DFT results

With r2SCAN ΔSCF on r2SCAN+rVV10 geometries, we obtain for an Al atom (bonded to O and 2 C, and to O of the surface) of intact adsorbed AlMe2(OiPr) on amorphous Al2O3 with 7.2 OH per nm² (coverage 0.90 per nm²) (remark: its lab check passed, but had no case like this; one small patch, and a learned potential made the glass; the surface is metastable, as it has a lower form; its calibration, in a metal, may not carry over; a bond of the surface opens) a core-level Al 2p3/2 binding energy (from the vacuum level of the adsorbate-free surface, calibrated to one measured line) of 78.61 eV.